Simulation summary

r2SCAN+rVV10 run on Tb5BS4 [I4/m, no. 87] finished: maximum Drude plasma frequency = 4.59 eV, maximum-to-median ratio of the three principal plasma frequencies = 1.2
r2SCAN+rVV10 run on TbIr4B4 [P42/n, no. 86] finished: maximum Drude plasma frequency = 3.59 eV, maximum-to-median ratio of the three principal plasma frequencies = 2.1